{"compound": "AlAs", "space_group": "F4̄3m", "system": "lattice Al atom given an initial recoil energy, bonded to 4 As, 144-atom cell at 0 K, kicked along [1 1 0.17], 28° from pointing at a bonded neighbour, on a line that passes 0.5 Å from the Al atom 4.0 Å ahead", "method": "r2SCAN molecular dynamics", "farthest excursion of the struck atom (after a recoil of 17.2 eV) [Å]": 5.20}
{"compound": "GaN", "space_group": "P6₃mc", "system": "lattice Ga atom given an initial recoil energy, wurtzite structure, bonded to 4 N, 192-atom cell at 0 K, kicked along [0.91 -0.22 -0.69 -1], 48° from pointing at a bonded neighbour, on a line that passes 0.9 Å from the N atom 4.5 Å ahead", "method": "r2SCAN molecular dynamics", "farthest excursion of the struck atom (after a recoil of 11.9 eV) [Å]": 1.96, "farthest excursion of the struck atom (after a recoil of 14.3 eV) [Å]": 2.31, "farthest excursion of the struck atom (after a recoil of 17.2 eV) [Å]": 2.65, "farthest excursion of the struck atom (after a recoil of 20.6 eV) [Å]": 2.94, "farthest excursion of the struck atom (after a recoil of 24.8 eV) [Å]": 3.18, "farthest excursion of the struck atom (after a recoil of 27.1 eV) [Å]": 3.29}